{"compound": "α-cristobalite SiO2(101) surface with 4.9 single silanols/nm²", "system": "etch step (*CH2)SiF(CH3)2 + HF(g) + H2O(g) → *CH3 + H2O(g) + SiF2(CH3)2(g) (HF breaking the last Si-C back bond, with H2O as the proton's relay), 1.63 nm² cell", "method": "HSE06-D3(BJ)//r2SCAN+rVV10", "lowest unoccupied level of the slab (after the step, with any gaseous product gone, relative to vacuum) [eV]": -1.32}